DFT results

## β-HgB₄O₇
r²SCAN results
electron Fröhlich coupling constant: 2.60
electron polaron binding energy Ep: 152 meV
polaron effective mass m*p (electron): 1.2 m₀
hole polaron coupling constant (Froehlich alpha): 6.56
averaged LO-phonon energy ELO: 57 meV

## Nd₃UO₆Cl₃ (No. 176)
r²SCAN results
electron Fröhlich coupling constant: 6.05
hole polaron coupling constant (Froehlich alpha): 3.18
Eb (hole polaron): 153 meV
effective mass of the hole polaron: 2.3 m₀
averaged LO-phonon energy ELO: 46 meV

## K₂TeO₃ (No. 147)
r²SCAN results
electron Fröhlich coupling constant: 4.93
electron polaron binding energy Ep: 178 meV
polaron effective mass m*p (electron): 4.5 m₀
hole polaron coupling constant (Froehlich alpha): 7.57
averaged LO-phonon energy ELO: 33 meV

## KNO₃ (No. 160)
r²SCAN results
electron Fröhlich coupling constant: 8.89
hole polaron coupling constant (Froehlich alpha): 10.3
averaged LO-phonon energy ELO: 35 meV

## PbC₄NH₅S₂ (No. 2)
r²SCAN results
electron Fröhlich coupling constant: 3.57
electron polaron binding energy Ep: 75 meV
hole polaron coupling constant (Froehlich alpha): 2.69
Eb (hole polaron): 55 meV
effective mass of the hole polaron: 1.6 m₀
averaged LO-phonon energy ELO: 20 meV

## LaBiO₂S (No. 156)
r²SCAN results
electron Fröhlich coupling constant: 1.70
electron polaron binding energy Ep: 81 meV
polaron effective mass m*p (electron): 0.86 m₀
averaged LO-phonon energy ELO: 47 meV

## K2Na4Be2O5 (P42/mnm)
r²SCAN results
electron Fröhlich coupling constant: 2.59
electron polaron binding energy Ep: 140 meV
polaron effective mass m*p (electron): 0.75 m₀
averaged LO-phonon energy ELO: 52 meV

## NaGaO2 (R-3m)
r²SCAN results
electron Fröhlich coupling constant: 1.57
electron polaron binding energy Ep: 120 meV
polaron effective mass m*p (electron): 0.44 m₀
hole polaron coupling constant (Froehlich alpha): 3.99
Eb (hole polaron): 314 meV
averaged LO-phonon energy ELO: 75 meV

## Hf₂Pt₂AlBi intermetallic (No. 122)
r²SCAN results
electron Fröhlich coupling constant: 0.259
electron polaron binding energy Ep: 5.7 meV
polaron effective mass m*p (electron): 0.67 m₀
hole polaron coupling constant (Froehlich alpha): 0.356
Eb (hole polaron): 7.8 meV
effective mass of the hole polaron: 1.0 m₀

## MgAlO(PO₄) (No. 14)
r²SCAN results
electron Fröhlich coupling constant: 2.10
electron polaron binding energy Ep: 177 meV
polaron effective mass m*p (electron): 0.73 m₀
averaged LO-phonon energy ELO: 82 meV

## Sb2S3 (P-1)
r2SCAN+rVV10 and r2SCAN results
electron Fröhlich coupling constant: 0.901
electron polaron binding energy Ep: 28 meV
polaron effective mass m*p (electron): 0.64 m₀
hole polaron coupling constant (Froehlich alpha): 1.18
Eb (hole polaron): 36 meV
effective mass of the hole polaron: 1.4 m₀

## C₁₀H₁₆Li₄N₂O₁₀ (No. 2)
r2SCAN+rVV10 and r2SCAN results
electron Fröhlich coupling constant: 10.7
averaged LO-phonon energy ELO: 52 meV